Computed values

CsErCdTe3 in Cmcm, no. 63 by DFT-r2SCAN (remark: 4f moments left out) -> net magnetic moment 0.00 μB/atom
Y4Mo4O11 in Pbam, no. 55 by DFT-r2SCAN -> net magnetic moment 0.00 μB/atom
Hf7Zr8WO32 in I-42m, no. 121 by DFT-r2SCAN (remark: the magnetic order is undecided) -> net magnetic moment 0.04 μB/atom
YCu4Zn8 in I4/mmm, no. 139 by DFT-r2SCAN -> net magnetic moment 0.00 μB/atom
CaPb3Te4 in Pm-3m, no. 221 by DFT-r2SCAN -> net magnetic moment 0.00 μB/atom
CaFe2(PO4)2 in P2_1/c, no. 14 by r2SCAN+U -> net magnetic moment 0.00 μB/atom
HfNiBi in F-43m, no. 216 by r2SCAN+rVV10 -> net magnetic moment 0.00 μB/atom
AgIn2AsSe2 in I-4m2, no. 119 by HSE06+D3 -> net magnetic moment 0.00 μB/atom
CrSi17N24 in Pm, no. 6 by DFT-r2SCAN (remark: the magnetic order is undecided) -> net magnetic moment 0.05 μB/atom
Bi3ScTa12O36 in Cm, no. 8 by r2SCANh -> net magnetic moment 0.00 μB/atom
Nb3SbTe3 in P63/m by DFT-r2SCAN -> net magnetic moment 0.00 μB/atom
CePdSb in P63/mmc by DFT-r2SCAN (remark: the magnetic order is undecided) -> net magnetic moment 0.00 μB/atom; vs observed: CePdSb (phase not stated): saturation moment per atom = 0.4 μB
ThFe5Al7 in Imm2, no. 44 by DFT-r2SCAN -> net magnetic moment 0.00 μB/atom
HfTe3 in P21/m by rev-vdW-DF2 -> net magnetic moment 0.00 μB/atom
ScWOs in Cmcm, no. 63 by r2SCAN+rVV10 -> net magnetic moment 0.00 μB/atom
RbZn2Sb2 in I4/mmm, no. 139 by DFT-r2SCAN -> net magnetic moment 0.00 μB/atom
ZnFe2V3O11 in P-1, no. 2 by r2SCAN+U -> net magnetic moment 0.00 μB/atom
YSc2Mg2 in Cmcm by DFT-PBEsol -> net magnetic moment 0.00 μB/atom
Tl2HgSnTe4 in I-42m, no. 121 by DFT-HSE06 -> net magnetic moment 0.00 μB/atom
O'3-NaNiO2 in C2/m by DFT-HSE06 -> net magnetic moment 0.00 μB/atom
CaHf3N4 in I4/mmm, no. 139 by r2SCAN+rVV10 -> net magnetic moment 0.00 μB/atom
CaMnRuGe2 in I-4m2, no. 119 by DFT-r2SCAN -> net magnetic moment 0.61 μB/atom
Ba16O15S in Im-3m by r2SCAN0 -> net magnetic moment 0.00 μB/atom
YAgTe2 in Cm, no. 8 by r2SCAN+rVV10 -> net magnetic moment 0.00 μB/atom